Simulation summary

Ba(O2)5 (P4/mmm) was studied in r²SCAN+rVV10 (remark: has imaginary modes; may be too low, without LO-TO splitting), where its highest phonon frequency equals 1607 cm-1.
Within r²SCAN+rVV10, SrCr4Se8 (R-3m) is found to have a highest phonon frequency of 273 cm-1, a mean phonon frequency of 156 cm-1, a Debye temperature of the mean phonon frequency of 299 K, a widest phonon gap of 14 cm-1, a zero point energy of 29.0 meV/atom and an isochoric specific heat at 298 K of 0.331 J/(g K).
Ca3AsP (P21/c) was studied in r²SCAN+rVV10, where its highest phonon frequency equals 333 cm-1, its highest longitudinal phonon frequency at gamma equals 331 cm-1, its mean phonon frequency equals 173 cm-1, its Debye temperature of the mean phonon frequency equals 332 K, its widest phonon gap equals 0 cm-1 and its zero point energy equals 32.2 meV/atom.
CuAl3Se5 (P1) was studied in DFT-r2SCAN, where its highest phonon frequency equals 426 cm-1, its highest longitudinal phonon frequency at gamma equals 423 cm-1, its mean phonon frequency equals 200 cm-1, its Debye temperature of the mean phonon frequency equals 383 K, its widest phonon gap equals 77 cm-1 and its zero point energy equals 37.1 meV/atom.
YZnSbO (P4/nmm) was studied in DFT-r2SCAN, where its highest phonon frequency equals 535 cm-1, its highest longitudinal phonon frequency at gamma equals 521 cm-1, its mean phonon frequency equals 195 cm-1, its Debye temperature of the mean phonon frequency equals 373 K, its widest phonon gap equals 55 cm-1 and its zero point energy equals 36.2 meV/atom.
Within r²SCAN+U, W(PO4)F (C2/c) is found to have a highest phonon frequency of 1213 cm-1, a highest longitudinal phonon frequency at gamma of 1197 cm-1, a mean phonon frequency of 463 cm-1, a Debye temperature of the mean phonon frequency of 889 K, a widest phonon gap of 327 cm-1 and a zero point energy of 86.2 meV/atom.
FrRb2Au3Sb2 (R-3m) was studied in r²SCAN+rVV10, where its highest phonon frequency equals 194 cm-1, its highest longitudinal phonon frequency at gamma equals 194 cm-1, its mean phonon frequency equals 75 cm-1, its Debye temperature of the mean phonon frequency equals 144 K, its widest phonon gap equals 23 cm-1 and its zero point energy equals 14.0 meV/atom.
Within r²SCAN+rVV10, InAlSb2 (P-4m2) is found to have a highest phonon frequency of 323 cm-1, a highest longitudinal phonon frequency at gamma of 322 cm-1, a mean phonon frequency of 158 cm-1, a Debye temperature of the mean phonon frequency of 302 K, a widest phonon gap of 80 cm-1 and a zero point energy of 29.3 meV/atom.
Within r²SCAN+U, CuCoF7 (Imma) is found to have a highest phonon frequency of 815 cm-1, a highest longitudinal phonon frequency at gamma of 807 cm-1, a mean phonon frequency of 311 cm-1, a Debye temperature of the mean phonon frequency of 596 K, a widest phonon gap of 149 cm-1 and a zero point energy of 57.8 meV/atom.
Within r²SCAN+rVV10, ZrSe5 (Cmcm) (remark: has imaginary modes; may be too low, without LO-TO splitting) is found to have a highest phonon frequency of 311 cm-1.
Within DFT-r2SCAN, BaZnO2 (Pnma) is found to have a highest phonon frequency of 603 cm-1, a mean phonon frequency of 244 cm-1, a Debye temperature of the mean phonon frequency of 468 K, a widest phonon gap of 53 cm-1, a zero point energy of 45.3 meV/atom and an isochoric specific heat at 298 K of 0.369 J/(g K).
Within DFT-r2SCAN, BaMg2 (P63/mmc) is found to have a highest phonon frequency of 221 cm-1, a mean phonon frequency of 121 cm-1, a Debye temperature of the mean phonon frequency of 233 K, a widest phonon gap of 30 cm-1, a zero point energy of 22.5 meV/atom and an isochoric specific heat at 298 K of 0.389 J/(g K).